DFT results

HSE12 gives the (11-20) surface of CeTi2O6 in P-31m (7.6 Å film) (remark: doubtful: it includes the strain energy of another functional's geometry) a surface energy σ of 1.14 J m⁻².

PBEsol predicts that the (100) surface of Ag₈Cu in C2/m (8.7 Å thin film) has a workfunction of 4.48 eV.

HSE06 predicts that the (0001) surface of Ti4Ir2Co in R-3m (13.8 Å film) has a computed band gap Eg of 0.00 eV.

PBEsol predicts that cubic BaNbO₃ has a D(E) averaged from about 0.4 eV below to about 0.4 eV above EF of 0.243 states/eV per atom.